{"formula": "Sr2ClF3", "sg": "Pn-3m", "xc": "vdW-DF-C09", "remark": "doubtful: the cell and its end members may not have kept one structure", "SrF2–SrCl2 mixing energy (Fm-3m endmembers as reference) [meV/atom]": 201.3}
{"formula": "cubic SrClF (strontium fluorochloride)", "sg": "F-43m", "xc": "DFT-PBEsol", "remark": "doubtful: the cell and its end members may not have kept one structure", "SrF2–SrCl2 mixing energy (Fm-3m endmembers as reference) [meV/atom]": 194.2}